First-principles data

| Compound | Space group | System | Functional | Result | experimental value |
|---|---|---|---|---|---|
| PbGeMoO6 | P312, no. 149 | - | PBE | frequency of the lowest Γ-point optical mode (negative values denote imaginary frequencies) -98.16 cm^-1 | - |
| cesium peroxide (CsO) | Immm, no. 71 | under 2 GPa pressure | PBE | frequency of the lowest Γ-point optical mode (negative values denote imaginary frequencies) 70.92 cm^-1 | - |
| type-VIII clathrate silicon | - | +1.2% [001] uniaxial strain | PBE | frequency of the lowest Γ-point optical mode (negative values denote imaginary frequencies) 117.9 cm^-1; average electronic part of the relative permittivity 12.06 | unstrained Si (Fd-3m): electronic permittivity 11.9 (300 K) |
| MgZn2O3 (magnesium zinc oxide) | I-4m2, no. 119 | biaxial ε_∥ = +2.4%, (001) plane | rigid-ion Morse (force field) | frequency of the lowest Γ-point optical mode (negative values denote imaginary frequencies) 150.3 cm^-1 | - |
| Ga2AlP3 (gallium aluminum phosphide) | P3m1, no. 156 | using the Ga2AlAs3 cell parameters | PET-OMat-S (machine-learned potential) | frequency of the lowest Γ-point optical mode (negative values denote imaginary frequencies) 76.75 cm^-1 | - |
| Cu2O | Pn-3m | +2.4% biaxial strain in the (001) plane | rigid-ion Morse (force field) | frequency of the lowest Γ-point optical mode (negative values denote imaginary frequencies) -60.11 cm^-1 | - |
| TiNb5C5 (titanium niobium carbide) | Cm, no. 8 | - | PET-OMat-S (machine-learned potential) | frequency of the lowest Γ-point optical mode (negative values denote imaginary frequencies) 171.2 cm^-1 | - |
| D019 Ti3Ga | P63/mmc | -1.5% uniaxial strain along [11-20] | r²SCAN | frequency of the lowest Γ-point optical mode (negative values denote imaginary frequencies) 141.8 cm^-1 | - |